Calculated properties

α-cristobalite SiO2(101) with 4.9 NH2 per nm², band of the torsion of CH3 bonded to N (mixed with the Hf-N stretch of N bonded to two C and Hf; one mode per cell) at the reacting site after the step N-H* + Hf(NEtMe)4 → N-Hf(NEtMe)3* + HNEtMe, 1.6 nm² cell by DFT-PBEsol (remark: such values missed their lab check in r2SCAN+rVV10; one of several forms of this termination; the product may have lower forms) → harmonic wavenumber 284 cm-1
4H-SiC [P63mc], C on Si's site next to Si on C's site, 4H polytype, charge +1, Cs symmetry, local vibrational mode: the 3rd highest of 5, mostly of atoms other than the defect's C and Si, in a phonon gap by DFT-r2SCAN (remark: its lab check passed, but had no case like this; less sure, as it changed much in a smaller cell) → isotope shift of the harmonic wavenumber (¹³C in place of ¹²C at the defect's C) -1.2 cm-1, isotope shift of the harmonic wavenumber (¹³C in place of ¹²C at a C 1.66 Å from the defect's C) -8.1 cm-1
Be-doped rock-salt SrO (2 Be replacing Sr in 16 formula units), 1 SQS cell, unstressed, sp. gr. P$\bar{1}$, a$_{pc}$ ≤ b$_{pc}$ ≤ c$_{pc}$ by DFT (LDA) (remark: the same calculation in r2SCAN+rVV10 missed its lab check) → soft-mode frequency along a 218 cm-1, soft-mode frequency along b 184 cm-1, soft-mode frequency along c 215 cm-1, soft-mode share of the ionic permittivity along a 0.21, soft-mode share of the ionic permittivity along b 0.15, soft-mode share of the ionic permittivity along c 0.18
hydroxylated monoclinic ZrO2(-111), with 4.5 bridging OH per nm², Cl atom (in CH3AlCl; bonded to Al, and to Zr of the surface) of the adsorbed product of the step O-H* + AlMe2Cl → O-AlMeCl* + CH4, coverage 0.75 per nm² by PBEsol ΔSCF on r2SCAN+rVV10 geometries (remark: its lab check passed, but had no case like this; the product may have lower forms) → core-level Cl 2p3/2 binding energy (from the vacuum level of the adsorbate-free surface, calibrated to one measured line) 204.01 eV
bulk CuBr [F-43m], etch reaction CuBr(s) + Hacac(g) → Cu(acac)(g) + HBr(g) by HSE06-D3(BJ)//r2SCAN+rVV10 (remark: only r2SCAN+rVV10 has a lab check's verdict) → overall reaction energy per atom removed 3.19 eV
molybdenum substituted on an Si site at the coincidence interface of tetragonal MoSi$_2$(110) with O-terminated low (α) quartz SiO$_2$(0001), interface supercell with 9:7 surface cells, twist 19°, SiO$_2$ strain components 4.4% and 4%, 1 antisite atom per 1.59 nm² by RPBE (remark: not checked against measurements; an idealized interface, with no sites tried inside the SiO2; the partner has distorted) → segregation energy from a substitutional site in bulk MoSi2 (negative if bound) (most stable site) -2.66 eV
BaF$_2$(111), reaction Ba* + 2 F* + 2 HI(g) → Ba vacancy + BaI2(g) + 2 HF(g) at a top Ba atom (originally bonded to 7 F), cell area 1.48 nm² by r2SCAN+rVV10 (remark: this method missed its lab check on which materials etch) → overall reaction energy per atom removed 5.28 eV
amorphous 2:1:3 indium-gallium-zinc oxide, Zn atom (bonded to 4 O; 3.00 Å from the defect) (the higher in shift of 2 such) at interstitial H (charge -1; as a hydroxyl; nearest metals In at 2.5 Å, In at 2.5 Å, Zn at 2.9 Å, In at 2.9 Å and Zn at 3.0 Å) by DFT-r2SCAN (remark: not checked against measurements; a learned potential made the glass; metals trap two of the electrons, and in HSE06 such forms are almost never as stable as charge +1; includes a lasting rearrangement of the glass; without the cell's charged background, about 0.2 eV higher per unit of positive charge; with the core hole its sign may differ) → initial-state Zn 1s binding-energy shift (relative to its element's mean in the defect-free film) 0.31 eV, initial-state Zn 1s binding-energy shift (relative to the same atom without the defect) 0.09 eV
hydroxylated monoclinic HfO$_2$($\bar{1}$11) surface (2.3 terminal OH/nm², 2.3 bridging OH/nm²), C atom (in C7H12NOZr; bonded to 3 H and N; one of 2 alike) of the adsorbed product of the step O-Zr(C5H5)(NMe2)2* + H2O → O-Zr(C5H5)(NMe2)(OH)* + HNMe2 (earlier: ZrCp(NMe2)3 binds at O-H and loses NMe2 as HNMe2), coverage 0.76 × 10¹⁴ cm⁻² by HSE06 ΔSCF on r2SCAN+rVV10 geometries (remark: not checked against measurements; the product may have lower forms) → core-level C 1s binding-energy shift (relative to C bonded to 3 H and N in gaseous ZrCp(NMe2)3) -0.40 eV
SiH2(NEt2)2 adsorbed on fluorinated rutile SnO2(110), with 4.7 terminal F and 4.7 bridging F per nm², coverage 0.58 per nm², intact by r2SCAN+rVV10 (remark: the gap nearly closes, so it's sensitive to the cell and method; at best metastable, as a reacted form is lower in r2SCAN+rVV10) → nonlocal dispersion term of the adsorption energy -0.56 eV
reaction SiH$_3$Cl* → SiH$_3$* + Cl* on Si-terminated CoSi$_2$(111) precovered with 3.4 (EtCp) per nm², A = 1.49 nm² by harmonic transition-state theory on optB88-vdW//rev-vdW-DF2 (remark: the same calculation in rev-vdW-DF2 missed its lab check on clean surfaces' barriers; the layer rearranges into a lower form than its reference; the surface itself rearranges; the layer has a lower arrangement that the search missed; no saddle, and the path may rise further) → log10 of the backward rate constant in s⁻¹ (300 °C, per site at unit coverages) -8.5
amorphous Al2O3 on amorphous In3GaZn2O8, O atom (bonded to 1 Zn at 1.95 Å and 3 In at 2.17 to 2.24 Å; 2.7 Å from the defect's centre; 5.6 Å into the amorphous In3GaZn2O8 from the interface) at an O vacancy with added N (charge -1; 6.8 Å into the amorphous In3GaZn2O8 from the interface) in a stack by HSE06 ΔSCF (remark: atoms' shifts narrowly missed their lab check; one small model of the interface; includes a wider rearrangement of the stack) → core-level O 1s binding-energy shift (relative to the same atom without the defect) -0.45 eV
GaP, P-site N paired with P-site O, charge 0, spin 1/2, about Cs symmetry, nucleus: Ga with 4 P at 2.36 Å, 3.89 Å from the atom with the most spin, mean of 2 alike by r2SCAN on HSE06 geometries (remark: the isotropic part lacks core polarization; in a test radical the isotropic part was over 25% off the all-electron value) → isotropic ⁶⁹Ga hyperfine coupling a 77.9 MHz, axial ⁶⁹Ga hyperfine coupling b (A∥ = a + 2b) 4.75 MHz
gallium zinc oxide (amorphous, 5 Ga per 1 Zn), O atom (neighbours Ga at 1.86 Å (which has 4 O), Ga at 1.89 Å (4 O), Ga at 1.98 Å (4 O); 1.81 Å from the defect) at an O vacancy (charge +2; the missing O was bonded to 3 Ga; nearest metals Ga at 1.8 Å, Ga at 2.4 Å, Ga at 2.6 Å, Ga at 2.9 Å and Ga at 3.3 Å) by LAK ΔSCF on r2SCAN geometries (remark: not checked against measurements; a learned potential made the glass; includes a lasting rearrangement of the glass; without the cell's charged background, about 0.2 eV higher per unit of positive charge) → core-level O 1s binding-energy shift (relative to its element's mean in the defect-free film) 0.66 eV
the gas-phase insertion RuCl4 + SiF2 → Ru(SiClF2)Cl3 by PBE0-D3(BJ) on a saddle from the learned potential OrbMol-v2 (remark: not checked against measurements; DFT didn't confirm this saddle; a ground state's spin is unsure) → transition-state electronic energy relative to the separated reactants (singlet path) -17.9 kJ/mol
the reaction SiH2F2* → SiH2F* + F* on Si-terminated Mo5Si3(110) by harmonic transition-state theory on RPBE//rev-vdW-DF2 (remark: it probably has a faster way to split) → log10 of the forward rate constant in s⁻¹ (200 °C) -2.9, log10 of the forward rate constant in s⁻¹ (300 °C) -0.2, log10 of the forward rate constant in s⁻¹ (400 °C) 1.7, log10 of the backward rate constant in s⁻¹ (300 °C, per site at unit coverages) -0.7, log10 of the reaction probability per collision from the gas (300 °C) -12.3
amorphous In-Ga-Zn oxide (In:Ga:Zn = 1:2:1), O atom (bonded to 1 In and 2 Ga; 3.18 Å from the defect) at an O vacancy with one H 2.4 Å away (charge -1; as H on metal; the missing O was bonded to 3 Ga; the metals nearest to the vacant site are Ga at 1.4 Å, Zn at 2.0 Å, Ga at 2.3 Å, Zn at 3.0 Å and Ga at 3.2 Å) by LAK on r2SCAN geometries (remark: such values missed their lab check; a learned potential made the glass; metals trap two of the electrons, and in HSE06 such forms are almost never as stable as charge +1) → quadrupole coupling C_Q of ¹⁷O 3.26 MHz
InP, In-site Mg paired with the H interstitial, charge 0, C3v symmetry, local vibrational mode: the 2nd highest of 8, shared by the defect's H and Mg, 2-fold degenerate by DFT-r2SCAN (remark: the cell may be too small) → harmonic wavenumber 420 cm-1, harmonic wavenumber (64-site cell, one k-point) 440 cm-1, harmonic wavenumber (D in place of the defect's H) 409 cm-1, harmonic wavenumber (²⁶Mg in place of ²⁴Mg at the defect's Mg) 415 cm-1
Al(CH$_3$)$_3$ on rhodium(111) with a Me-amd precoverage of 2.5 per nm², 1.57 nm² cell, Me-amd: N,N'-dimethylacetamidinate by rev-vdW-DF2 (remark: an adsorbed state may be short-lived) → net Bader charge on the adsorbate 0.64 e, work function change on adsorption 0.09 eV, highest harmonic wavenumber of the adsorbate 3013 cm-1
one Br atom on freestanding h-BN monolayer with a V_B defect having its 3 rim sites occupied by substitutional O, translocation transition state by HSE06-D3(BJ) on r2SCAN+rVV10 geometries (remark: bonds of the sheet break open) → net spin moment 1 μB, calculated gap between the filled and empty levels at Γ (in a periodic sheet of 71 atoms) 2.77 eV
polar orthorhombic (Pca21) Hf0.5Zr0.5O2 with La on 3.12% of the cation sites and H on 1.56% of the anion sites, stress-free, one quasi-random Zr16Hf15LaO63H cell, lowest unconstrained path found for polarization reversal in 32 formula units by DFT-PBEsol (remark: not checked against measurements) → switching barrier 56.6 meV per formula unit
cubic Ni$_3$Si [Pm$\bar{3}$m, No. 221], Ir interstitial by PBEsol on r2SCAN geometries (remark: not checked against measurements; it pushes an atom of Ni off its site) → solution energy (against bulk Ir) 4.03 eV
hexagonal Hf [P6$_3$/mmc, No. 194], substitutional Se solute on the Hf site at the (0001) deformation fault (I2) by DFT-r2SCAN (remark: not checked against measurements; a lower structure may be missing) → segregation energy (on the site nearest the fault plane, negative if bound) -0.576 eV
β-Ga2O3 [C2/m], Be on Ga's site next to Be on Ga's site, charge -1, spin 1/2, on the Ga site with 4 O at a mean 1.84 Å and the Ga site with 4 O at a mean 1.84 Å, about Cs symmetry, nucleus: O with 3 Ga at 1.84 to 1.94 Å, 2.64 Å from the atom with the most spin by r2SCAN on HSE06 geometries → quadrupole coupling eQVzz/h of ¹⁷O 4.62 MHz, net spin on the atom (in its Voronoi cell) 0.080 electrons
SiH$_2$Cl–Cl bond-breaking step SiH$_2$Cl$_2$* → SiH$_2$Cl* + Cl* on Si-terminated t-WSi$_2$(112) with 4.8 CH$_3$ nm⁻² preadsorbed, A = 1.24 nm² by harmonic transition-state theory on RPBE//rev-vdW-DF2 (remark: the barrier may be too high, as the path starts above the reactants' lowest state; the layer rearranges into a higher form than its reference, and a lower one may exist) → log10 of the reaction probability per collision from the gas (300 °C, if the layer doesn't block it) -27.1
the reaction Ru(hfac)2(CO)2* → Ru(hfac)2(CO)* + CO* on Ru(0001) precovered with 5.0 O per nm², 1.59 nm² cell, hfac: hexafluoroacetylacetonate by harmonic transition-state theory on RPBE//rev-vdW-DF2 (remark: may be too fast, as any rise to the separated fragments isn't counted; the reactant is unbound in this method, so this means little) → log10 of the forward rate constant in s⁻¹ (200 °C) 11.0, log10 of the forward rate constant in s⁻¹ (300 °C) 11.3, log10 of the forward rate constant in s⁻¹ (400 °C) 11.6
bulk MnCl2 [R-3m], etch reaction MnCl2(s) + 2 CNCH3(g) → MnCl2(CNCH3)2(g) by rev-vdW-DF2//r2SCAN+rVV10 (remark: only r2SCAN+rVV10 has a lab check's verdict) → overall reaction energy per atom removed 0.08 eV
amorphous InGaZnO$_4$ with a low mass density of 4.75 g cm⁻³, O atom (of those within 4 Å) whose 1s level changes most at an O vacancy holding one H (charge -1; with two electrons trapped on metals) by LAK on r2SCAN geometries (remark: such values missed their lab check; a learned potential made the glass; most sites may ionize in a larger cell; some sites aren't minima in HSE06; some sites include a lasting rearrangement of the glass; most sites are probably less stable than at charge +1) → size of the quadrupole coupling C_Q of ¹⁷O (mean over the 3 sites where it's bonded to 2 In, 1 Ga and 1 Zn) 2.42 MHz
amorphous In-Zn oxide (In:Zn = 2:1), Zn atom (neighbours O at 1.93, 1.94 and 2.06 Å; H at 1.74 Å; nearest metal Zn at 2.85 Å; 1.74 Å from the defect) at interstitial H (charge -1; as H on metal; nearest metals Zn at 1.7 Å, In at 1.9 Å, Zn at 2.8 Å, Zn at 3.0 Å and Zn at 3.4 Å) by LAK ΔSCF on r2SCAN geometries (remark: not checked against measurements; a learned potential made the glass; usually not the lowest form at this charge; includes a lasting rearrangement of the glass; without the cell's charged background, about 0.2 eV higher per unit of positive charge) → core-level Zn 2p binding-energy shift (relative to its element's mean in the defect-free film) 0.42 eV
isolated In adatom at a close-packed step edge of W(110) by DFT-PBEsol (remark: the same calculation in r2SCAN+rVV10 missed its lab check on metal adatoms) → adsorption energy at the step's foot, from the free atom (negative if bound) -4.039 eV
the reaction HCOOH* + O* → HCOO* + OH* on Mo(110) precovered with 6.2 O per nm², 1.12 nm² cell by harmonic transition-state theory on RPBE//rev-vdW-DF2 (remark: the layer rearranges into a higher form than its reference, and a lower one may exist) → log10 of the forward rate constant in s⁻¹ (200 °C, per site at unit coverages) 11.6, log10 of the forward rate constant in s⁻¹ (300 °C, per site at unit coverages) 11.8, log10 of the forward rate constant in s⁻¹ (400 °C, per site at unit coverages) 12.0
clean (111) surface of copper, surface Cu atom (bonded to 9 Cu, and to Ta of the adsorbate; 0.1 Å below the adsorbate-free surface's top heavy atom) beside the adsorbed product of the step TaCl5 → TaCl4* + Cl*, coverage 1.14 × 10¹⁴ cm⁻² by PBEsol ΔSCF on r2SCAN+rVV10 geometries (remark: its lab check passed, but had no case like this; the product may have lower forms) → core-level Cu 2p3/2 binding energy (from the Fermi level, calibrated to one measured line) 933.22 eV, core-level Cu 2p3/2 binding-energy shift (relative to the substrate's own line) 0.41 eV